Computed values

Compound  Symmetry  Functional  Result
LaCo₂C₂  I4/mmm, tetragonal  r2SCAN  resistivity times mean free path along worst axis 17.3 ×10⁻¹⁶ Ω m²
Hf₃Nb₂B₆  Cmmm, orthorhombic  r2SCAN  resistivity times mean free path along worst axis 35.0 ×10⁻¹⁶ Ω m²
In5Te  Cmmm  r2SCAN  resistivity times mean free path along worst axis 15.3 ×10⁻¹⁶ Ω m²
La₅Co₂B₆  R3̄m, rhombohedral  r2SCAN  resistivity times mean free path along worst axis 67.3 ×10⁻¹⁶ Ω m²
Pd6AgAu3  P21/m  r2SCAN  resistivity times mean free path along worst axis 18.8 ×10⁻¹⁶ Ω m²
HfTi₂Ni₄As₄  Pm, monoclinic  r2SCAN  resistivity times mean free path along worst axis 174 ×10⁻¹⁶ Ω m²
NiPd14Sb  Amm2  r2SCAN  resistivity times mean free path along worst axis 20.1 ×10⁻¹⁶ Ω m²; spin polarisation of current 9 %
Sc₂Pt₄InAl  P3̄m1, trigonal  r2SCAN  resistivity times mean free path along worst axis 18.1 ×10⁻¹⁶ Ω m²